crystal; space group; method; formation energy [eV/atom]; measured
Ca(IO3)2; P21; BEEF-vdW; -1.1; Ca(IO3)2 (P21/c): formation enthalpy = -1002.5 kJ/mol (single crystal, 298 K)
tetragonal Cs2TlPo6; I4/mmm; r2SCAN+rVV10; -0.5; -
triclinic Sr2C7P; P-1; DFT (r2SCAN); -0.3; -
orthorhombic BaHo2NiO5; Immm; DFT (r2SCAN); -3.1; -
β-Sc(IO3)3; -; BEEF-vdW; -0.9; -
cubic ZrAgAl; F-43m; DFT (r2SCAN); -0.1; -
cubic Rb2AgInBr6; Fm-3m; r2SCAN+rVV10; -1.3; -
hexagonal CaCuAs; P63/mmc; hybrid DFT (HSE06); -0.9; -
MgBe2Br6; Pmm2; rev-vdW-DF2; -1.1; -
trigonal YSiBr; P-3m1; DFT (PBE); -1.2; -
trigonal BaSnSb2Te5; P3m1; HSE06+D3; -0.5; -
NbPt3; I4/mmm; DFT (PBE); -0.7; -